orthorhombic Ti2TaVSi4 (Pmm2, #25), (001)-plane biaxial strain: +1.5%
functional: PBE
density of states within about 0.2 eV of the Fermi level: 0.497 states/eV per atom

tetragonal Mn2Au3Ni3 (P-4m2, #115), with the lattice vectors of Mn2Pd3Ni3
functional: PBE
remark: doubtful
density of states within about 0.2 eV of the Fermi level: 0.278 states/eV per atom
spin polarisation near the Fermi level: 25.30 %

cubic RhAl3 (Pm-3m, #221)
functional: optB88-vdW
density of states within about 0.2 eV of the Fermi level: 0.346 states/eV per atom
shear modulus (Hill average): 38.59 GPa
Young's modulus (Hill average): 105.3 GPa
elastic constant C11: 196.1 GPa
elastic constant C12: 96.35 GPa
elastic constant C44: 32.47 GPa

Ge2C3 (R3m), -3% biaxial strain in the (0001) plane, other dimensions held
functional: rVV10
remark: doubtful
density of states within about 0.2 eV of the Fermi level: 0.149 states/eV per atom